First-principles data

## Ni3GeSi2 (P21/m)
HSE06 results
electronic density of states near the Fermi level (within about 0.4 eV): 0.242 states/eV per atom

## RbCl2F (#123)
r2SCAN results
mean atomic volume: 26.9 Å³ per atom

## La3CoAl3Si2 (#189), (10-10) face, 18.4 Å film
LDA results
remark: doubtful: it includes the strain energy of another functional's geometry
surface energy per unit area: 1.19 J/m²

## RuPSe (#14), (010) face, 11.8 Å film
HSE06 results
theoretical bandgap: 0.44 eV

## TiNbMnRu (F-43m), (110) surface, 6.5 Å film
PBEsol+DMFT results
theoretical bandgap: 0.00 eV

## MgZn4Se5 (#82), (100) face, 4.5 Å film
HSE06 results
mean NN distance: 2.354 angstrom
vertical distance between the film's topmost and bottommost nuclei: 3.804 angstrom
shortest interatomic distance d_min: 2.295 angstrom

## Mn5Fe2Ni3 (#65), (110) face, 4.6 Å film
PBEsol results
remark: doubtful
surface energy per unit area: 2.47 J/m²

## NbCo2B2 (#36), (010) face, 14.2 Å film
PBEsol results
surface energy per unit area: 3.47 J/m²